CaAl2SiO6 (C2, no. 5) was studied in r2SCAN, where its shear modulus of elasticity equals 88.4 GPa, its modulus of elasticity in tension equals 222 GPa, its Poisson's ratio σ equals 0.25, its mass density equals 3.44 g/cm³, its K equals 148 GPa and its elastic anisotropy (universal index) equals 0.23. Experimentally, CaAl2SiO6 (diopside type, C2/c) has a density of 3.435 g/cm³ (298 K, X-ray).

Ag2InGa6 (C2/m) was studied in r2SCAN, where its ρλ product along the least favorable axis equals 14.3 ×10⁻¹⁶ Ω m².

Within r2SCAN+rVV10, C6H6N4O8 (P-1, no. 2) is found to have an average Bader volume of C of 5.6 Å3, an average Bader volume of H of 5.0 Å3, an average Bader volume of O of 14.0 Å3 and an average Bader volume of N of 7.4 Å3.

Within HSE06, Tb2O(SeO3)2 (P42/ncm, no. 138) (remark: 4f levels left out) is found to have a theoretical Eg (direct) of 4.63 eV.

Mg5Ag2 (C2/c, no. 15) was studied in r2SCAN, where its ħω_p equals 6.15 eV, its rms band velocity at the Fermi level equals 9.77 ×10⁵ m/s, its bulk resistivity × electron mean free path equals 13.6 ×10⁻¹⁶ Ω m², its plasma frequency along the direction where it is lowest equals 5.83 eV, its maximum plasma frequency equals 6.53 eV and its ρλ product along the best axis equals 12.4 ×10⁻¹⁶ Ω m².

Ag7Al2 (P-3m1) was studied in r2SCAN, where its reflectance trough wavelength equals 500 nm and its reflectivity at the dip wavelength equals 36 %.

C13H9BrF5N (Pc, no. 7) was studied in HSE06, where its theoretical bandgap energy equals 4.87 eV.

LaAcH6 (R-3m, no. 166) was studied in r2SCAN, where its E_hull equals 10 meV/atom, its atomization energy per atom equals 3.35 eV per atom, its mass density equals 6.68 g/cm³ and its DFT+SOC formation energy equals -0.669 eV per atom.

Within HSE06, RbTl2HoCl6 (R3) (remark: 4f levels left out) is found to have a theoretical Eg (direct) of 5.38 eV.

LiCrGe2O6 (C2/c, no. 15) was studied in r2SCAN+U, where its bulk elastic modulus equals 117 GPa.

Rb2NbSe3 (P-1) was studied in r2SCAN+rVV10, where its energy separation ΔE to the next valence band equals 1.14 eV.

Within r2SCAN, Mn4SbSe8 (R-3m, no. 166) is found to have an EFG tensor eigenvalue Vzz for Sb of -0.81 ×10²¹ V/m², an antimony electric field gradient (EFG) asymmetry parameter of 0.00, an unsigned quadrupole coupling constant (QCC) of Sb of 10.6 MHz and a highest-frequency Sb NQR line of 3.17 MHz.

RhIrTaO6 (P42nm) was studied in HSE06, where its size of the largest magnetic moment inside any iridium atomic sphere equals 0.45 μ_B.

C4H6CuO6 (P21/c, no. 14) was studied in r2SCAN+rVV10, where its heat of formation equals -0.78 eV per atom.

Within r2SCAN+rVV10, RbAuSe2 (P4/mbm, no. 127) is found to have a CBM effective mass of 0.66 m_e.

Fr2Na2IrO4 (C2/m, no. 12) was studied in HSE06, where its theoretical bandgap energy equals 2.12 eV.